Computed values

Task: estimate the r2SCAN result for yttrium(III) selenide [No. 12] (-3% biaxial strain in the (001) plane).
Answer: average volume per atom 27.8 Å3/atom

Q: What does HSE06 give for MgHg$_{2}$S$_{3}$ [No. 156]?
A: The theoretical density is 5.802 g/cm³, the mean nearest-neighbor separation is 2.513 Å, the a is 4.141 Å, the lattice parameter c is 20.11 Å and the mean distance between the mercury site and the 4 closest atoms is 2.553 Å.